Calculated properties

We ran r2SCAN+rVV10 on the band of the O-H stretch of hydrogen-bonded OH bonded to Si (the lower in wavenumber of 2 such; one mode per cell) at the reacting site after the step Ge-O-H* + Hf(NMe2)4 → Ge-O-Hf(NMe2)3* + HNMe2 (earlier: GeCl4 binds at O-H and loses Cl as HCl, then H2O replaces the grafted group's Cl with OH, releasing HCl (three times)) on α-cristobalite SiO2(101) with 4.9 single silanols per nm² (1.6 nm² cell) (remark: the product may have lower forms) and found that its average interatomic distance in the bonds that stretch is 0.993 Å, its interatomic force constant along the bond axis, from the Cartesian Hessian is 35.4 eV/Å² and its hydrogen-bonding distance r(H···O) is 1.70 Å.
We ran r2SCAN+rVV10 on the band of the antisymmetric Al-N stretch of N bonded to three Al and Hf (mixed with the Hf-N stretch of N bonded to three Al and Hf; the highest in wavenumber of 3 such; one mode per cell) at the reacting site after the step Hf(NMe2)4 → Hf(NMe2)3* + NMe2* on clean AlN(10-10) slab (lateral cell size 0.9 nm²) (remark: the product may have lower forms) and found that its average interatomic distance in the bonds that stretch is 1.883 Å, its interatomic force constant along the bond axis, from the Cartesian Hessian is 8.6 eV/Å² and its relative contribution of the named vibration to the band is 67 %.
When the band of the symmetric C-H stretch of CH3 bonded to In (2 modes per cell) at the reacting site after the step O-H* + InMe3 → O-InMe2* + CH4 on hydroxylated monoclinic HfO2(-111), with 2.3 terminal OH and 2.3 bridging OH per nm² (1.3 nm² cell) is calculated with rev-vdW-DF2 (remark: the product may have lower forms), the average interatomic distance in the bonds that stretch is 1.101 Å.
When the band of the Si-O stretch of O bonded to three Ru and Si (mixed with the symmetric Ru-O stretch of O bonded to three Ru and Si; one mode per cell) at the reacting site after the step SiMe3(NMe2) → SiMe3* + NMe2* on Ru(0001) with 0.25 ML of O in hcp hollows, (2×2) (lateral cell size 1.0 nm²) is calculated with rev-vdW-DF2 (remark: the product may have lower forms), the average interatomic distance in the bonds that stretch is 1.698 Å.